DFT results

Compound  Case  Theory  Result
the gas-phase reaction MgCp(OSiMe3) → MgCp + OSiMe3  -  PBE0-D3(BJ)  d(Mg-O) to the leaving ligand in the reactant 1.790 Å; total Wiberg-Mayer bond order to the leaving ligand 0.31; relaxed force constant of the bond that breaks 323 N/m; Bader charge of the leaving ligand in the reactant -0.89 e; De (frozen fragment geometries) 479 kJ mol⁻¹
the gas-phase reaction Mg(dmamp)2 → Mg(dmamp) + dmamp  dmamp: 1-dimethylamino-2-methyl-2-propoxo  PBE0-D3(BJ)  d(Mg-O) to the leaving ligand in the reactant 1.879 Å; d(Mg-N) to the leaving ligand in the reactant 2.171 Å; total Wiberg-Mayer bond order to the leaving ligand 0.36; Bader charge of the leaving ligand in the reactant -0.86 e; De (frozen fragment geometries) 512 kJ mol⁻¹